Simulation summary

r²SCAN+rVV10 predicts that spinel Al2HgSe4 has a me* of 0.08 m_0. PBE, for the best-conducting or the mean polarisation predicts that Li2Hg2In (I4mm) (wavelength: 250, thickness: 10) has a lowest plasmon energy ħω_p (highest-conductivity or averaged polarization) of 9.74 eV. r2SCAN predicts that rhombohedral Tl2HgPd5Mg2 (R-3m) has an E_form of -0.4 eV/atom. r2SCAN predicts that tetragonal SnMgSc (I4/mmm) has a ρ_calc of 4.54 g/cc, an energy above the lowest-energy combination of other phases of -20 meV atom⁻¹, an energy of cohesion of 3.53 eV/atom and a Fermi-level density of states of 0.32 per eV per atom. r²SCAN+U gives monoclinic MnNiLi2O4 (P2/c) a ρ_calc of 4.62 g/cc and an energy above the lowest-energy combination of other phases of 12 meV atom⁻¹. the Bethe-Salpeter equation (on r²SCAN's bands) predicts that monoclinic WNa2O4 (C2/c) (gap: G0W0) has a S1 exciton binding energy (BSE) of 1.988 eV, a splitting between the lowest singlet and the lowest bright exciton of 86 meV, an energy difference ΔE between the first non-dark singlet state and the lowest singlet state of 86 meV, a total oscillator strength of the first bright excitonic transition of 0.12 per nm³, an oscillator strength of the first bright exciton along its strongest polarization direction of 0.4 per nm³ and an exciton singlet–triplet splitting of 518.2 meV. DD-r²SCANH with spin-orbit coupling predicts that tetragonal PtKRb2H3 (P4/mmm) has a calculated VBM–CBM gap of 2.9 eV. r2SCAN gives cubic MoLi2O4 (Fd-3m) a static dielectric constant of 11. Experiment gives MoLi2O4 (R-3) a static permittivity of 5.5 (ceramic, microwave frequency, sintered at 540 C).